compound & symmetry & method & average DOS within approximately ±0.2 eV of the Fermi level [states/eV per atom] & ⟨v$_{F}$⟩ [10⁵ m/s] \\
\hline
MgCuRhSc & F-43m & optB88-vdW & 0.643 & 4.785 \\